formula, space group, functional, E_form [eV per atom]
Pt6PbSi2, P-6, PBEsol, -0.42